DFT results

Q: What does DFT-HSE06 give for stannite Cu$_{2}$HgGeTe$_{4}$?
A: The m$_{e}$* is 0.05 m0.

Task: estimate the WC result for Hf$_{4}$Ga$_{3}$Si$_{5}$ (space group Cm) (remark: doubtful: it includes the strain energy of another functional's geometry).
Answer: E$_{form}$ -0.55 eV atom⁻¹